Formula	Case	Theory	Remark	Result
amorphous In-Ga-Zn oxide (In:Ga:Zn = 3:1:2)	O atom (bonded to 2 In and 2 Zn; 2.58 Å from the defect) at an O vacancy holding one H (charge -1; as H on metal; the missing O was bonded to 3 In and 1 Zn; nearest metals In at 1.7 Å, In at 2.1 Å, In at 2.5 Å, In at 2.7 Å and Zn at 3.7 Å)	HSE06 on r²SCAN geometries	such values missed their lab check; a learned potential made the glass; it may ionize in a larger cell; metals trap two of the electrons, and in HSE06 such forms are almost never as stable as charge +1	¹⁷O quadrupole coupling constant (C_Q) -1.09 MHz
low-density a-InGaZnO₄ model with ρ = 5.53 g·cm⁻³	O atom (neighbours Zn at 1.88 Å (which has 3 O), Zn at 1.93 Å (4 O), In at 2.01 Å (4 O); 3.39 Å from the defect) at an O vacancy (charge +2; the missing O was bonded to 2 In and 1 Zn; nearest metals Zn at 2.8 Å, In at 2.9 Å, Zn at 3.2 Å, In at 3.3 Å and Ga at 3.6 Å)	HSE06 on r²SCAN geometries	such values missed their lab check; a learned potential made the glass; the sign means little, as η is near 1	¹⁷O quadrupole coupling constant (C_Q) 3.91 MHz; EFG tensor asymmetry 1
AlN(0001), with NH2 on three in four of the top Al atoms and NH3 on the rest	acetylacetone (enol) adsorbed, 1.00 nm² cell	transition-state theory on r²SCAN+rVV10	not checked against measurements; the polar slab has an unscreened field	Arrhenius activation energy Ea,des for desorption of the intact molecule, T = 250 °C 0.52 eV; log10 of the desorption prefactor of the molecularly adsorbed species in s⁻¹ at 250 °C 16.8; log10 of the molecular desorption rate constant in s⁻¹ at 150 °C 10.7; log10 of the molecular desorption rate constant in s⁻¹ at 250 °C 11.9; log10 of the molecular desorption rate constant in s⁻¹ at 350 °C 12.6
aqueous cleavage of the Si-H bond of Si(SiH3)3-H (a cluster model of silicon) by F⁻ with NH4⁺	3 more waters included explicitly, 1 mol dm⁻³ etchant with its components already associated, proceeds associatively	LC-ωPBE-D3(BJ)/SMD//B3LYP-D4	this method missed its lab check; the change with temperature is unreliable	decadic logarithm of the Eyring–Polanyi rate per bond in s⁻¹ at 80 °C with the pre-formed etchant complex at 1 mol dm⁻³ -4.0